Simulation summary

DFT (r2SCAN) predicts that Cs₂Ag₂F₉ (I-42m) has a net magnetic moment of 0.08 μB/atom.
r2SCANh predicts that RbKNb2O6 (Pm) has a net magnetic moment of 0.00 μB/atom.
r2SCAN+rVV10 gives InAlTe₃ (Cc) a net magnetic moment of 0.00 μB/atom.
r2SCAN+rVV10 gives rubidium germanium trichloride (RbGeCl₃) (Pc) a net magnetic moment of 0.00 μB/atom.
DFT (r2SCAN) predicts that Co3H (P6322) has a net magnetic moment of 1.26 μB/atom.
DFT (r2SCAN) gives MgCuGa (Cmcm) a net magnetic moment of 0.00 μB/atom.
r2SCAN+U gives Ba2CoFe2O7 (P-421m) a net magnetic moment of 0.42 μB/atom.
r2SCAN+U gives Y2CrO4 (Immm) a net magnetic moment of 0.00 μB/atom.
r2SCAN+rVV10 gives MgAu₂O₆ (P-31m) a net magnetic moment of 0.00 μB/atom.
DFT-PBE gives KCu3S2 (R-3m) a net magnetic moment of 0.00 μB/atom.
DFT (r2SCAN) predicts that Rb4Cu2Cd5S8 (P-42m) has a net magnetic moment of 0.00 μB/atom.
DFT (r2SCAN) predicts that Co₂Sb₅Te (C2/m) has a net magnetic moment of 0.12 μB/atom.
DFT (r2SCAN) predicts that ScReC2 (Pnma) has a net magnetic moment of 0.00 μB/atom.
r2SCAN+U gives LiMnSn2O6 (C2/m) a net magnetic moment of 0.00 μB/atom.
DFT (r2SCAN) gives Na2PbO3 (C2/m) a net magnetic moment of 0.00 μB/atom.
DFT (r2SCAN) predicts that Ba3Tm4O9 (R3) (remark: 4f moments left out) has a net magnetic moment of 0.00 μB/atom.
DFT-PBE predicts that Li₂MgCl₄ (Imma) has a net magnetic moment of 0.00 μB/atom.
r2SCAN+U+rVV10 gives CrVO₃(OH) (Pm) a net magnetic moment of 0.57 μB/atom.
DFT-PBE gives scheelite-type barium molybdate(VI) (I4₁/a) a net magnetic moment of 0.00 μB/atom.
DFT (r2SCAN) predicts that HoAgSe₂ (R3m) (remark: 4f moments left out) has a net magnetic moment of 0.00 μB/atom.
hybrid DFT (HSE06) predicts that Cs₂Zn₃O₄ (C2/c) has a net magnetic moment of 0.00 μB/atom.
DFT (r2SCAN) gives ScPd₄AuGe (P4/mmm) a net magnetic moment of 0.00 μB/atom.
DFT-PBE gives CsAgCu₂Se₂ (C2/m) a net magnetic moment of 0.00 μB/atom.
r2SCAN+U gives Li₂Ni₂TeO₆ (C2/m) a net magnetic moment of 0.00 μB/atom.
r2SCAN+rVV10 gives Cs₂RhCl₄F₂ (I4/mmm) (remark: the magnetic order is undecided) a net magnetic moment of 0.11 μB/atom.
r2SCAN+rVV10 predicts that NiCrO₃ (R32) has a net magnetic moment of 0.80 μB/atom.
DFT (r2SCAN) predicts that SrMgH₄ (Cmc2₁) has a net magnetic moment of 0.00 μB/atom.
r2SCAN+rVV10 predicts that NaAg2SbS3 (Cc) has a net magnetic moment of 0.00 μB/atom.
DFT (r2SCAN) predicts that Eu2SiN3H (Immm) has a net magnetic moment of 1.71 μB/atom.
DFT-PBE gives Pd₃Ga (Pnma) a net magnetic moment of 0.00 μB/atom.
hybrid DFT (HSE06) predicts that Rb₂PtAs₂ (Cmcm) has a net magnetic moment of 0.00 μB/atom.
DFT-PBE gives LaSn₂ (I4₁/amd) a net magnetic moment of 0.00 μB/atom.